Simulation summary

r²SCAN gives the (0 1 0) facet of ordered Ta0.75Nb0.25C (Cmmm, No. 65) (Ta2C2-terminated, with TaNbC2 beneath) an E_vac − E_F of 3.6 eV.
r²SCAN predicts that the (100) surface of CeAu2In (Fm-3m) (ending in 2 Au over CeIn) has an E_vac − E_F of 4.5 eV.
r²SCAN gives the (1 0 1) facet of CuGe2As3 (Imm2, No. 44) (CuGe2-terminated, with 2 As beneath) an E_vac − E_F of 4.9 eV.
r²SCAN predicts that the (20-1) surface of Ba4YPt3O12 (C2/m) (ending in Ba over 3 O) has an E_vac − E_F of 3.9 eV.
r²SCAN predicts that the (100) surface of A15 V3Ge (Pm-3n) (ending in half a plane of V over V2Ge) has an E_vac − E_F of 3.8 eV.
r²SCAN gives the (001) surface of Ca2Zn3Ga4Ge (P-4m2) (ending in Ca over Ga) an E_vac − E_F of 2.3 eV.
r²SCAN gives the (0 1 1) facet of weberite-type Ag2Te2O7 (O-terminated, with 2 O beneath) an E_vac − E_F of 6.0 eV.
r²SCAN predicts that the (1 1 0) facet of Cu4Ge (I4/m, No. 87) (terminated by a half layer of Ge, with Cu beneath) has an E_vac − E_F of 4.7 eV.
r²SCAN gives the (1 1 1) facet of B2 YIn (Y-terminated, with In beneath) an E_vac − E_F of 2.7 eV.
r²SCAN predicts that the (001) surface of Hf3SiN (Cmcm) (ending in Hf over N) has an E_vac − E_F of 3.5 eV.
r²SCAN predicts that the (0 0 1) facet of Zr3Ge (P42/n, No. 86) (Zr-terminated, with Zr and ZrGe beneath) has an E_vac − E_F of 3.3 eV.
r²SCAN predicts that the (100) surface of Zr8C2N (C2/m) (ending in Zr over Zr3C) has an E_vac − E_F of 3.5 eV.